Simulation summary

Formula  Symmetry  Case  Theory  Remark  Result
gas-phase reaction Si(NCO)4 + NH3 → Si(NCO)3(NH2) + HNCO  -  -  CCSD(T)//PBE0-D3(BJ)  not checked against measurements; the barrier from the reactants' complex may be much higher  activation enthalpy at 298 K (one step, from separated reactants) 96.8 kJ/mol
α-cristobalite SiO2(101) with 4.9 single Si-OH groups per nm²  -  etch step (*CH2)(*O)2SiF + HF(g) + H2O(g) → (*O)2SiF2 + *CH3 + H2O(g) (HF breaking the Si-C back bond, with H2O as the proton's relay; CH2 in place of one of the site's O neighbours), 1.63 nm² cell  rev-vdW-DF2//r2SCAN+rVV10  r2SCAN+rVV10 missed its lab check on barriers  activation barrier (from the adsorbed state) 2.24 eV; transition-state energy (relative to the separated reactants) 1.00 eV; reverse barrier (from the adsorbed products) 1.81 eV
a-Al2O3 (7.2 OH/nm²)  -  reaction O-[C4H12NSi]* + Ru(EtCp)2 → O-Ru(EtCp)* + [C4H12NSi]EtCp (Ru(EtCp)2 = bis(ethylcyclopentadienyl)ruthenium) at a full inhibitor layer of bis(dimethylamino)dimethylsilane (bound by SiMe2(NMe2)2 + H* → SiC4H12N* + C2H7N; 1.8 per nm²), less one molecule per cell,, 1.11 nm² cell  optB88-vdW//r2SCAN+rVV10  not checked against measurements; a higher saddle may lie on the way; from a constrained structure, not a true saddle; one patch of a glass that a learned potential made; the slab has a lower form  transition-state energy (relative to the separated reactants) 2.62 eV; activation barrier (from the adsorbed state) 4.05 eV
clean Cu(111) surface  -  RuO4 adsorbed on a full inhibitor layer of methanesulfonic acid (bound by MeSO3H → CH3SO3* + ½ H2; 5.4 per nm²), less one molecule per cell,, 1.48 nm² cell  r2SCAN+rVV10  not checked against measurements; the inhibitors move aside, over an unknown barrier; the reference layer relaxed to a lower form  molecular adsorption energy (negative if bound) -2.03 eV
zinc-blende GaAs  F-43m  W on Ga's site, charge +1, 2 unpaired electrons, no free-carrier scattering, 1e20 defects/cm³  HSE06 (partly with r2SCAN force constants) + T-matrix and Boltzmann transport  the same calculation in r2SCAN missed its lab check on dopants that give free carriers; the defect's scattering is probably a little low; leaves out scattering by the defect's spin or reorientation  mean phonon-defect scattering rate from the force-constant change alone (0.5 THz) 0.015 ns⁻¹; mean phonon-defect scattering rate from the force-constant change alone (1 THz) 0.32 ns⁻¹; mean phonon-defect scattering rate from the force-constant change alone (1.5 THz) 2.4 ns⁻¹; mean phonon-defect scattering rate from the force-constant change alone (2 THz) 15 ns⁻¹; mean phonon-defect scattering rate from the force-constant change alone (3 THz) 22 ns⁻¹; mean phonon-defect scattering rate from the force-constant change alone (4 THz) 4.2 ns⁻¹
the gas-phase dissociative ionization e⁻ + SnClI → SnI⁺ + Cl + 2 e⁻  -  -  B2GP-PLYP-D3(BJ)//ωB97X-D3(BJ)  not checked against measurements  thermochemical threshold energy at 0 K 10.74 eV
amorphous InGaZnO_x (In/Ga/Zn molar ratio 2/2/1)  -  In atom (neighbours O at 2.10, 2.11, 2.15, 2.16, 2.29 and 2.41 Å; nearest metal In at 3.15 Å), defect-free, quenched sample 8  LAK ΔSCF on r2SCAN geometries  not checked against measurements; a learned potential made the glass  core-level In 3d binding-energy shift (relative to its element's mean in the defect-free film) -0.21 eV
gaseous Mn(CO)5  -  name: pentacarbonylmanganese  ωB97M-V//ωB97X-D3(BJ)  -  Mn 3d share of the extra electron's orbital in the relaxed anion 49 %; C 2p share of the extra electron's orbital in the relaxed anion 27 %; O 2p share of the extra electron's orbital in the relaxed anion 19 %; root-mean-square radius of the extra electron's orbital in the relaxed anion 1.7 Å
the reaction cyclo[CH(SiCl2)CHCHCHCH]* → cyclo[CH(SiCl)CHCHCHCH]* + Cl* on Si-terminated CoSi2(111)  -  -  rev-vdW-DF2  -  Si-Cl distance in the transition state (breaking bond) 2.74 Å; magnitude of the transition state's imaginary frequency (rigid slab) 99 cm-1; net Bader charge on the adsorbate in the transition state -1.39 e; zero-point correction to the forward barrier -0.03 eV
reaction SiH4* → SiH3* + H* on Ni/Si-terminated NiSi(111) precovered with 1.3 (Cp) per nm²  -  1.54 nm² cell  r2SCAN+rVV10//rev-vdW-DF2  the same calculation in rev-vdW-DF2 missed its lab check on clean surfaces' barriers; the barrier may be too low, as DFT didn't follow the whole path; the top lies below the separated reactants or products  reverse activation barrier from the separately adsorbed products 1.43 eV; energy of the transition state relative to the gas-phase reactant -0.31 eV
substrate-free Hf0.5Zr0.5O2 film with a thickness of 8 cation layers, cut parallel to the (011) plane of the polar Pca21 crystal  -  polar axis c, Hf and Zr in alternate planes, with 3 H2O taken up on each face per 37 Å² cell  LDA on r2SCAN+rVV10 geometries  not checked against measurements; sensitive to the arrangement of H  vacuum level at the polarization's positive face minus that at its negative face -2.08 eV
AlNi  Pm-3m, no. 221  vacancy-mediated migration of Pd, on Al's site, paired with a vacancy of Al  PBEsol on r2SCAN geometries  not checked against measurements; an upper bound; activation energies built on it missed their lab check  migration barrier (in all three dimensions) 2.30 eV; top of the highest hop in which the guest moves (above the lowest guest-vacancy pair) 1.12 eV
gas-phase protolysis Si(CH3)3(N(CH3)2) + HI → SiI(CH3)3 + HN(CH3)2  -  -  ωB97X-D3(BJ)  -  transition-state entropy at 298 K and 1 bar (relative to the separated reactants, singlet path, step 2 of 2) -172.0 J/(mol K); zero-point contribution to the transition-state enthalpy (relative to the separated reactants, singlet path, step 2 of 2) 26.8 kJ/mol
gas-phase complex formed between MoCl5 and cyclic OSiH2OSiH2OSiH2OSiH2 before they react to yield Mo(OSiH2OSiH2OSiH2OSiH2Cl)Cl4  -  doublet; second reactant: a molecular model of a siloxane ring of four Si; surface modeled: silica  ωB97X-D3(BJ)  -  entropy at 298 K and 1 bar relative to the separated reactants -198.2 J/(mol K); total Hirshfeld charge on the first reactant's atoms 0.00 e; net spin population on the first reactant's atoms 0.98
the gas-phase dissociative electron attachment e⁻ + NbO2 → NbO⁻ + O  -  -  PBE0-D3(BJ)//ωB97X-D3(BJ)  not checked against measurements  thermochemical threshold energy at 0 K 5.34 eV
reaction W(N(CH3)2)2* + H* → W(N(CH3)2)* + HN(CH3)2* on W(110)  -  -  optB88-vdW//rev-vdW-DF2  the same calculation in rev-vdW-DF2 missed its lab check; no saddle was found on the path  energy of the proposed path's top above the separately adsorbed reactants 2.07 eV